Computed values

formula & system & method & volume [Å³ per atom] \\
\hline
CuPt-type GaSb$_{0.5}$As$_{0.5}$ & 1 + 1 superlattice & PET-OMat-S (machine-learned potential) & 26.9 \\